First-principles data

With r2SCAN, we obtain for the point defect Cl(O) (site 3 of 3) in monoclinic LaLiC2O6 (C2/c, #15) (sublattice concentration 1/24) a cell spin magnetic moment of 1 μB and a highest spin magnetic moment among all atomic sites of 0.242 μB.

With TASK, we obtain for the point defect Pd(Mg) in antifluorite Mg2C (6.25% Pd substitution) (remark: doubtful: the moment doesn't fit the electron count, so bands are partly filled on this k-mesh) a cell spin magnetic moment of 1.846 μB and a highest spin magnetic moment among all atomic sites of 0.441 μB.

With r2SCAN, we obtain for the point defect Ni(Nb) in double perovskite NbAlSr2O6 (sublattice concentration 1/4) (remark: doubtful) a cell spin magnetic moment of 0.331 μB and a highest spin magnetic moment among all atomic sites of 0.030 μB.

With HISS, we obtain for the point defect Ta(V) in orthorhombic VRb2As2 (Ibam, #72) (sublattice concentration 1/6) a cell spin magnetic moment of 6 μB.

With r2SCAN, we obtain for the point defect Ti(La) in trigonal WAlLaO6 (P312, #149) (sublattice concentration 1/6) a cell spin magnetic moment of 1 μB and a highest spin magnetic moment among all atomic sites of 0.637 μB.

With HSE06+D3(BJ), we obtain for the point defect Zn(In) (site 5 of 5) in trigonal Ga3In5Se8 (P3m1, #156) (sublattice concentration 1/15) (remark: doubtful) a cell spin magnetic moment of 0.500 μB and a highest spin magnetic moment among all atomic sites of 0.082 μB.

Calculations on Co substituting for Ag in AgAlS2 (P3m1) (25% Co) with r2SCAN+rVV10 yield a cell spin magnetic moment of 2 μB and a highest spin magnetic moment among all atomic sites of 1.844 μB.

With MS-PBEl, we obtain for orthorhombic MnMg11B4N12 (Amm2, #38) (far configuration) a cell spin magnetic moment of 10 μB and a highest spin magnetic moment among all atomic sites of 4.255 μB.

With r2SCAN+rVV10, we obtain for the point defect Cr(Si) in high-pressure clinoenstatite (MgSiO3) (C2/c, #15) (sublattice concentration 1/8) a cell spin magnetic moment of 2 μB and a highest spin magnetic moment among all atomic sites of 1.551 μB.

With EV93, we obtain for the point defect Zr(Bi) in dreyerite (VBiO4) (sublattice concentration 1/6) a cell spin magnetic moment of 1.002 μB and a highest spin magnetic moment among all atomic sites of 0.213 μB.

With PBEsol, we obtain for the point defect F(O) (site 1 of 4) in orthorhombic ZrPbSc2O6 (Pmn21, #31) (sublattice concentration 1/24) a cell spin magnetic moment of 1 μB and a highest spin magnetic moment among all atomic sites of 0.167 μB.

With r2SCAN, we obtain for the point defect N(O) (site 4 of 4) in orthorhombic Sn3GeO8 (Pmmm, #47) (sublattice concentration 1/16) a cell spin magnetic moment of 1 μB.

With PBEsol, we obtain for the neutral point defect V(Al) (next to 1 As and 3 P) in trigonal Al2In2P3As (P3m1, #156) (supercell size: 32 atoms) (remark: doubtful: the moment doesn't fit the electron count, so bands are partly filled on this k-mesh) a cell spin magnetic moment of 1.52 μB and a highest spin magnetic moment among all atomic sites of 0.211 μB.

With r2SCAN, we obtain for the point defect Pb(Tl) in cubic RhTlFr2F6 (Fm-3m, #225) (sublattice concentration 1/4) a cell spin magnetic moment of 1 μB and a highest spin magnetic moment among all atomic sites of 0.252 μB.

Calculations on Sb substituting for Si in ZnTiSiO5 (Cc) (1 in 4) with PBEsol yield a cell spin magnetic moment of 1 μB and a highest spin magnetic moment among all atomic sites of 0.152 μB.

With GAM, we obtain for Cr substituting for B (site 2 of 4) in B3Si (Imma) (1 in 24) a cell spin magnetic moment of 3 μB and a highest spin magnetic moment among all atomic sites of 2.807 μB.

With r2SCAN, we obtain for Sc substituting for Zr in ZrGe2N4 (Cc) (1 in 4) a cell spin magnetic moment of 1 μB and a highest spin magnetic moment among all atomic sites of 0.542 μB.

With LMBJ, we obtain for the neutral point defect V(Si) (site 1 of 2) in triclinic In2SiO5 (P-1, #2) (supercell size: 32 atoms) a cell spin magnetic moment of 4 μB and a highest spin magnetic moment among all atomic sites of 0.798 μB.

Calculations on Nb substituting for Ge in rutile GeO2 (P42/mnm) (1 in 16) with r2SCAN+rVV10 yield a cell spin magnetic moment of 1 μB and a highest spin magnetic moment among all atomic sites of 0.541 μB.

With PBEsol, we obtain for the point defect Co(V) in α-V2Zn3O8 (sublattice concentration 1/4) a cell spin magnetic moment of 4 μB and a highest spin magnetic moment among all atomic sites of 2.268 μB.

With LDA, we obtain for the point defect Fe(Ag) in orthorhombic CdAg2GeS4 (Pmn21, #31) (sublattice concentration 1/8) a cell spin magnetic moment of 3.074 μB and a highest spin magnetic moment among all atomic sites of 2.922 μB.

With r2SCAN, we obtain for Hg substituting for In in MgAg2InF7 (Imma) (1 in 4) a cell spin magnetic moment of 1 μB and a highest spin magnetic moment among all atomic sites of 0.345 μB.

With PBEsol+U, we obtain for the point defect Ti(Ba) in rhombohedral RuLaBa2O6 (R-3, #148) (sublattice concentration 1/8) (remark: not the ground state) a cell spin magnetic moment of 10 μB and a highest spin magnetic moment among all atomic sites of 1.679 μB.

Calculations on the point defect Ge(Cu) (site 2 of 2) in orthorhombic Cu3BaO4 (Cmmm, #65) (sublattice concentration 1/12) with r2SCAN (remark: doubtful: the moment doesn't fit the electron count, so bands are partly filled on this k-mesh) yield a cell spin magnetic moment of 4.08 μB and a highest spin magnetic moment among all atomic sites of 0.580 μB.

Calculations on the point defect Pt(V) in gurimite (V2Ba3O8) (sublattice concentration 1/4) with r2SCAN+rVV10 yield a cell spin magnetic moment of 1 μB and a highest spin magnetic moment among all atomic sites of 0.331 μB.

Calculations on the point defect Se(Br) in tetragonal PtRb2Br2I4 (I4/mmm, #139) (sublattice concentration 1/8) with MN15 yield a cell spin magnetic moment of 1 μB and a highest spin magnetic moment among all atomic sites of 0.529 μB.

Calculations on the point defect C(O) (site 1 of 3) in B-V2O5 (C2/c, #15) (10% C substitution) with TASK yield a cell spin magnetic moment of 2 μB and a highest spin magnetic moment among all atomic sites of 0.756 μB.

With r2SCAN, we obtain for S substituting for O (site 2 of 2) in CrO2 (Pnma) (12.5% S) (remark: doubtful: the k-mesh, or the interpolation on it, may be too coarse) a cell spin magnetic moment of 8.495 μB.

Calculations on Ni substituting for Al (12-fold site) in NpAl4 (C2/c) (1 in 24) with BEEF-vdW (remark: not the ground state; doubtful) yield a cell spin magnetic moment of 24.15 μB.

With PBEsol, we obtain for the neutral point defect H(i) in monoclinic GaCrInF6 (C2, #5) (supercell size: 27 atoms) a cell spin magnetic moment of 11 μB and a highest spin magnetic moment among all atomic sites of 3.159 μB.

With r2SCAN+D3(BJ)-ATM, we obtain for the neutral point defect V(Ir) in rhombohedral IrLiNa2Cl6 (R3, #146) (supercell size: 40 atoms) a cell spin magnetic moment of 3 μB and a highest spin magnetic moment among all atomic sites of 0.452 μB.

Calculations on the point defect P(O) (next to 1 Te) in gamma-TeO2 (P212121, #19) (12.5% P substitution) with AM05 yield a cell spin magnetic moment of 1 μB and a highest spin magnetic moment among all atomic sites of 0.218 μB.